Computed values

| compound | system | theory | remark | result |
|---|---|---|---|---|
| nitrided SiO2 on the (0001) and (000-1) faces of 4H-SiC | O vacancy (charge 0; 2.0 Å into the amorphous SiO2 from the interface at the Si face (0001) of 4H-SiC; nearest its centre are Si at 1.5 Å, Si at 1.5 Å and O at 2.5 Å) in a stack | PBEsol on HSE06 geometries | atoms' shifts narrowly missed their lab check; one small model of the interface | defect-induced initial-state N 1s core-level shift for one atom 2.8 Å from the defect center -0.07 eV; defect-induced initial-state C 1s core-level shift for one atom 3.0 Å from the defect center 0.16 eV; defect-induced initial-state Si 2p core-level shift for one atom 3.0 Å from the defect center 0.01 eV; defect-induced initial-state Si 2p core-level shift for one atom 3.4 Å from the defect center -0.06 eV; defect-induced initial-state C 1s core-level shift for one atom 3.4 Å from the defect center 0.01 eV; defect-induced initial-state O 1s core-level shift for one atom 3.5 Å from the defect center -0.07 eV |
| SiO2 over Si3N4 (model #2) | Si dangling bond (backed by three N) (charge 0; spin moment 1 μB; 2.3 Å into the amorphous Si3N4 from the interface; nearest its centre are Si at 0.0 Å, N at 1.7 Å and N at 1.8 Å) in a stack | PBEsol on HSE06 geometries | atoms' shifts narrowly missed their lab check; one small model of the interface | defect-induced initial-state N 1s core-level shift for one atom 3.7 Å from the defect center 0.02 eV |
| nitrided SiO2 layer on (001)-oriented Si | Si dangling bond (backed by three Si, a centre of the Pb family) (charge -1; 1.0 Å into the Si from the interface; nearest its centre are Si at 0.0 Å, Si at 2.3 Å and Si at 2.4 Å) in a stack | PBEsol on HSE06 geometries | atoms' shifts narrowly missed their lab check; one small model of the interface | defect-induced initial-state N 1s core-level shift for one atom 3.2 Å from the defect center -0.58 eV; defect-induced initial-state O 1s core-level shift for one atom 3.5 Å from the defect center -0.50 eV; defect-induced initial-state N 1s core-level shift for one atom 3.5 Å from the defect center -0.44 eV; defect-induced Si 2p XPS binding energy shift in the initial-state approximation, averaged over 2 atoms located 3.6 Å from the center of the defect -0.36 eV; defect-induced initial-state Si 2p core-level shift for one atom 3.7 Å from the defect center -0.36 eV; defect-induced initial-state N 1s core-level shift for one atom 3.7 Å from the defect center -0.47 eV |
| monoclinic HfO2(010) between TiN(001) electrodes with 3.7 more O per nm² | O vacancy (2.0 Å into the monoclinic HfO2(010) from the electrode's outer plane; nearest its centre are Hf at 2.3 Å, Ti at 2.3 Å and Hf at 2.4 Å) in a stack | PBEsol on r2SCAN geometries | atoms' shifts narrowly missed their lab check; one small model of the interface; a lower structure may be missing | change in N 1s binding energy on introducing the defect (initial-state model, single atom, higher in value of 2 kinds of site 3.2 Å from the defect centre) 0.05 eV; defect-induced initial-state Ti 2p core-level shift for one atom 3.2 Å from the defect center 0.05 eV; defect-induced initial-state O 1s core-level shift for one atom 3.5 Å from the defect center 0.13 eV |
| Si3N4 on polar-face Al0.25Ga0.75N | N vacancy (charge -1; 3.4 Å into the amorphous Si3N4 from the interface at the metal face (0001) of Al0.25Ga0.75N; nearest its centre are Si at 1.6 Å, Si at 1.7 Å and Si at 1.8 Å) in a stack | PBEsol on HSE06 geometries | atoms' shifts narrowly missed their lab check; one small model of the interface | initial-state N 1s core-level shift (CLS) in binding energy due to the defect for a single atom at 2.8 Å from its centre (lower in value of 2 inequivalent sites there) -0.60 eV; change in N 1s binding energy on introducing the defect (initial-state model, single atom, higher in value of 2 kinds of site 2.8 Å from the defect centre) -0.50 eV; defect-induced initial-state N 1s core-level shift for one atom 3.0 Å from the defect center -0.45 eV; defect-induced initial-state N 1s core-level shift for one atom 3.1 Å from the defect center -0.64 eV; defect-induced initial-state N 1s core-level shift for one atom 3.2 Å from the defect center -0.28 eV; initial-state Si 2p core-level shift (CLS) in binding energy due to the defect for a single atom at 3.4 Å from its centre (lower in value of 2 inequivalent sites there) -0.43 eV |
| Si4O5N2-on-silicon system with (001) substrate orientation | interstitial H (charge +1; 4.9 Å into the amorphous Si4O5N2 from the interface; nearest its centre are H at 0.0 Å, N at 1.0 Å and O at 2.0 Å) in a stack | PBEsol on HSE06 geometries | atoms' shifts narrowly missed their lab check; one small model of the interface | defect-induced initial-state N 1s core-level shift for one atom 1.0 Å from the defect center 2.93 eV; defect-induced initial-state O 1s core-level shift for one atom 2.0 Å from the defect center 1.06 eV; defect-induced initial-state O 1s core-level shift for one atom 2.1 Å from the defect center 1.05 eV; initial-state contribution to the defect-induced Si 2p binding-energy shift ΔEB of an individual atom 2.2 Å from the defect center (algebraically 3rd highest of 3 distinct shifts at that distance) 1.20 eV; initial-state ΔBE(Si 2p) due to the defect (single atom, 2nd highest ΔBE of 3 site types 2.2 Å from defect center) 1.34 eV; defect-induced chemical shift of the silicon 2p binding energy (initial state, one atom, highest value among 3 environments at 2.2 Å from the defect centre) 1.40 eV |
| TiN(111)/o-Hf0.5Zr0.5O2/TiN(111) capacitor | Al on Ti's site (in the electrode's outer plane that the polarization points towards; nearest its centre are Al at 0.0 Å, N at 2.0 Å and N at 2.3 Å) in a stack | PBEsol on r2SCAN geometries | atoms' shifts narrowly missed their lab check; one small model of the interface; includes a wider rearrangement of the stack; atoms move off their sites; the stack's own moments are left out | defect-induced initial-state N 1s core-level shift for one atom 2.0 Å from the defect center 0.02 eV; defect-induced initial-state N 1s core-level shift for one atom 2.3 Å from the defect center -0.06 eV; initial-state Ti 2p core-level shift (CLS) in binding energy due to the defect for a single atom at 2.9 Å from its centre (lower in value of 2 inequivalent sites there) -0.38 eV; change in Ti 2p binding energy on introducing the defect (initial-state model, single atom, higher in value of 2 kinds of site 2.9 Å from the defect centre) 0.14 eV; defect-induced initial-state O 1s core-level shift for one atom 2.9 Å from the defect center -0.44 eV; mean initial-state Ti 2p core-level shift (CLS) in binding energy due to the defect for 2 atoms at 3.0 Å from its centre (lower in value of 2 inequivalent sets there) -0.20 eV |
| Al0.25Ga0.75N coherently grown on (0001)-oriented GaN | interstitial H (charge +1; 0.2 Å into the GaN from the interface at the N face (000-1) of GaN; nearest its centre are H at 0.0 Å, N at 1.0 Å and Ga at 1.9 Å) in a stack | PBEsol on HSE06 geometries | atoms' shifts narrowly missed their lab check; one small model of the interface; the alloy is an ordered stand-in | defect-induced initial-state N 1s core-level shift for one atom 1.0 Å from the defect center 0.71 eV; defect-induced initial-state Ga 2p core-level shift for one atom 1.9 Å from the defect center 1.18 eV; defect-induced Ga 2p XPS binding energy shift in the initial-state approximation, averaged over 3 atoms located 2.4 Å from the center of the defect 0.36 eV; defect-induced N 1s XPS binding energy shift in the initial-state approximation, averaged over 3 atoms located 2.7 Å from the center of the defect 0.59 eV; defect-induced N 1s XPS binding energy shift in the initial-state approximation, averaged over 6 atoms located 3.3 Å from the center of the defect 0.31 eV; defect-induced Ga 2p XPS binding energy shift in the initial-state approximation, averaged over 2 atoms located 3.4 Å from the center of the defect 0.33 eV |